DFT results

| Formula | System | Functional | Remark | Result |
|---|---|---|---|---|
| amorphous HfO2 with 6.7 OH per nm² | surface Hf atom (bonded to 6 O, and to Cl of the adsorbate; 1.4 Å below the adsorbate-free surface's top heavy atom) beside reacted HCl (split into Cl (on Hf) and H (on O)), coverage 0.84 per nm² | HSE06 ΔSCF on r2SCAN+rVV10 geometries | its lab check passed, but had no case like this; one small patch, and a learned potential made the glass; other products may be lower; less sure for a transition metal in a compound | Hf 4f7/2 core-level shift with respect to the substrate line 1.06 eV |
| rock-salt MgO with 1 Be for Mg in 16 formula units | stress-free, space group R3m, pseudocubic axes a ≤ b ≤ c, single domain at 0 K and fixed strain | LDA | not checked against measurements; r2SCAN+rVV10 misses the rise in permittivity seen in real (Be,Mg)O films | dielectric constant along c between fields of ±1 MV/cm 9.95; dielectric polarization induced by a c-axis bias of 1 MV/cm of the stiffer polarity 0.79 μC cm⁻²; stored energy density U for a 1 MV/cm field in the less polarizable sense of the c axis 0.40 J/cm³; induced polarization P_ind at E = 1 MV/cm (along c, softer polarity) 0.80 μC cm⁻²; stored energy density W at E = 1 MV/cm (E ∥ c, softer sense) 0.40 J/cm³ |